Computed values

Q: What does r2SCAN+DMFT on the frontier bands at 600 K, paramagnetic give for GdTiO3 (space group Pnma, orthorhombic) (bands: r2scan, kelvin: 600)?
A: The calculated electronic gap of the paramagnetic phase from dynamical mean-field theory applied to the frontier bands is 1.7 eV and the screened local moment along a single axis in paramagnetic frontier-band DMFT is 1 μB.